DFT results

At the DFT (r2SCAN) level, the (102) surface of Zr12Tl3Sn (Pmmm) shows a work function of 3.68 eV.
At the DFT (r2SCAN) level, a (100)-oriented cubic perovskite NbO<sub>3</sub>Sr surface shows a work function of 2.52 eV.
According to DFT (r2SCAN), a (123)-oriented IrMo<sub>5</sub>Ta<sub>6</sub> surface (No. 71) has a work function of 4.62 eV.
At the DFT (r2SCAN) level, a (010)-oriented As<sub>4</sub>SeTh<sub>5</sub> surface (No. 71) shows a work function of 2.99 eV.
According to DFT (r2SCAN), the (100) surface of MgGaAl (Pnma) has a work function of 3.52 eV.
At the DFT (r2SCAN) level, a (110)-oriented HfSbZr surface (No. 129) shows a work function of 3.62 eV.
At the DFT (r2SCAN) level, a (105)-oriented Co<sub>4</sub>GeMn<sub>3</sub> surface (No. 139) shows a work function of 4.18 eV.
At the DFT (r2SCAN) level, a (011)-oriented AlO<sub>5</sub>Ti<sub>2</sub> surface (No. 63) shows a work function of 3.52 eV.
At the DFT (r2SCAN) level, a (10-1)-oriented Fe<sub>8</sub>Ga<sub>2</sub>Si surface (No. 12) shows a work function of 4.20 eV.
According to DFT (r2SCAN), a (35-81)-oriented Ag<sub>6</sub>Cd surface (No. 148) has a work function of 4.21 eV.
At the DFT (r2SCAN) level, a (210)-oriented Ir<sub>3</sub>NiSi<sub>2</sub> surface (No. 115) (non-spin-polarized) shows a work function of 5.04 eV.
According to DFT (r2SCAN), a (10-10)-oriented Co<sub>3</sub>Ga<sub>2</sub>Ta surface (No. 164) has a work function of 4.64 eV.
At the DFT (r2SCAN) level, a (001)-oriented CaIr<sub>2</sub>Zr<sub>2</sub> surface (No. 139) shows a work function of 2.99 eV.
According to DFT (r2SCAN), the (01-18) surface of Li3ScIn4 (R-3m) has a work function of 3.75 eV.
At the DFT (r2SCAN) level, a (111)-oriented Fe<sub>2</sub>Ni surface (No. 63) shows a work function of 4.32 eV.
At the DFT (r2SCAN) level, a (110)-oriented BNZr<sub>4</sub> surface (No. 65) shows a work function of 4.28 eV.